Calculated properties

## aluminum nitride (AlN), zirconium at the aluminum position complexed with a vacancy on the nitrogen sublattice, charge -1, spin 1/2, about Cs symmetry, nucleus: Al with 4 N at 1.87 to 1.90 Å, 5.3 Å from the atom with the most spin, mean of 2 alike
PBEsol on HSE06 geometries results
remark: the sign means little, as η is near 1
²⁷Al nuclear quadrupole coupling constant (NQCC): 2.03 MHz

## sapphire (Al2O3), molybdenum in an interstitial position, charge +2, spin 1, about S6 symmetry, nucleus: Al with 6 O at 1.79 to 2.13 Å, 2.3 Å from the atom with the most spin, mean of 2 alike
PBEsol on HSE06 geometries results
²⁷Al nuclear quadrupole coupling constant (NQCC): -7.96 MHz
Voronoi spin population of the atom: 0.002 electrons